Calculated properties

rhombohedral O2 Pb1 Sn1 (R3m, No. 160) by HSE06@PBE -> theoretical lowest direct band-gap energy E<sub>dir</sub> 1.955 eV
monoclinic Ge2 S1 Se3 Sn2 (Pm, No. 6), two-dimensional crystal, 1 layer by HSE06 -> theoretical lowest direct band-gap energy E<sub>dir</sub> 1.603 eV
As1 In1, (110)-oriented film, about 9 Å thick, with N for the outermost As by HSE06@PBE (remark: doubtful: the gap is so narrow that the bands may be crossed or inverted) -> theoretical lowest direct band-gap energy E<sub>dir</sub> 0.086 eV
monoclinic As2 Pd1 (C2/c, No. 15) by HSE06 -> theoretical lowest direct band-gap energy E<sub>dir</sub> 0.909 eV